First-principles data

r2SCAN+rVV10 gives MgO (100) [Fm$\bar{3}$m] on BeTe (110) [F$\bar{4}$3m] an ideal work of separation (W$_{sep}$) of 0.253 J/m², a minimum distance across the interface d$_{min}$ of 3.22 angstrom and an interfacial dipole of 0.0944 eV.

r2SCAN+rVV10 with HSE06 band edges predicts that the Ag$_2$MoO$_4$ (111) [Fd$\bar{3}$m]/MgAl$_2$Se$_4$ (0001) [R$\bar{3}$m] heterojunction has a band offset VBM(Ag$_2$MoO$_4$) − VBM(MgAl$_2$Se$_4$) of 0.172 eV and a band offset CBM(Ag$_2$MoO$_4$) − CBM(MgAl$_2$Se$_4$) of 1.71 eV.

DFT-PBEsol predicts that monoclinic calcium lead hafnium oxide Ca$_2$PbHfO$_6$ in #14 has a ΔH$_f$ of -2.6 eV/atom.

r2SCAN+rVV10 gives P63/mmc Hf(0001) on Fm-3m Na2O(111) (remark: this method failed a lab check: work of separation) an ideal work of separation (W$_{sep}$) of 0.453 J/m².

r2SCAN+rVV10 predicts that KErS$_2$ (10$\bar{1}$4) [R$\bar{3}$m] on InGaZnO$_4$ (11$\bar{2}$0) [R3m] has an ideal work of separation (W$_{sep}$) of 1.61 J/m², a minimum distance across the interface d$_{min}$ of 2.19 angstrom and an interfacial dipole of -0.910 eV.

G0W0 with the Bethe-Salpeter equation (from r2SCAN) gives Sr3Al2O6 in I4/mmm a lowest direct exciton energy (G0W0+BSE) of 3.93 eV and a calculated exciton binding energy included in the optical gap of 0.81 eV.

DFT-HSE06 predicts that Tl7CaCd12Te8F17 in Imm2 has a calculated energy band gap of 1.4 eV.

r2SCAN+rVV10 with HSE06 band edges gives Fm-3m NaCl(110) on Fddd Sc2Se3(001) a band offset VBM(NaCl) − VBM(Sc$_2$Se$_3$) of -3.62 eV and a band offset CBM(NaCl) − CBM(Sc$_2$Se$_3$) of 1.82 eV.

r2SCAN+rVV10 with HSE06 band edges predicts that the PbS (100) [Fm$\bar{3}$m]/CrN (100) [Fm$\bar{3}$m] heterojunction has a band offset VBM(PbS) − VBM(CrN) of -0.0226 eV and a band offset CBM(PbS) − CBM(CrN) of -1.20 eV.

BEEF-vdW against the same mixture relaxed again predicts that cubic iron cobalt hydride Fe$_2$Co$_6$H in #225 (compare: mixture) has a formation energy from competing phases (BEEF-vdW) of 82 meV/atom.

r2SCAN+rVV10 gives Pna21 CdP2(010) on Pnna GeAsSe(001) an ideal work of separation (W$_{sep}$) of 0.334 J/m², a minimum distance across the interface d$_{min}$ of 2.91 angstrom and an interfacial dipole of 0.242 eV.

r2SCAN+rVV10 gives P21/c Co2Al9(001) on P42/mnm TiO2(110) (remark: this method failed a lab check: work of separation) an ideal work of separation (W$_{sep}$) of 1.71 J/m².